Calculations on monoclinic P21/c ZrO<sub>2</sub> with 12.5% cation-site Er doping and 3.12% of O sites vacant for charge compensation (fully relaxed Zr<sub>28</sub>Er<sub>4</sub>O<sub>62</sub> supercell, one special quasi-random structure) with HSE06 yield a mean static permittivity (at fixed strain) of 19.0, a lowest principal static permittivity (at fixed strain) of 16.6, a middle principal static permittivity (at fixed strain) of 19.4 and a highest principal static permittivity (at fixed strain) of 21.0.
Calculations on a free pair of neutral chromium and gold atoms (classical trajectories on the repulsive branch of the lowest potential curve found, Au impinging on stationary Cr, laboratory impact energy) with scalar-relativistic r²SCAN (remark: not checked against measurements) yield a nuclear stopping cross section (at 479 eV) of 693 eV Å², a nuclear stopping cross section (at 1436 eV) of 1320 eV Å², a nuclear stopping cross section (at 4788 eV) of 2510 eV Å² and a nuclear stopping cross section (at 14364 eV) of 4130 eV Å².